We ran DFT (r2SCAN) on NiAl (CsCl structure) Σ3 (112)[1-10] STGB containing S substituted for Ni (solute coverage 2.49 atoms/nm²) and found that its nearest-neighbor S-Ni distance (shortest) is 2.12 Å, its nearest-neighbor S-Al distance (shortest) is 2.29 Å, its Bader charge on the sulfur solute is -1.59 e and its change in grain boundary normal expansion with respect to the clean boundary is 0.17 Å.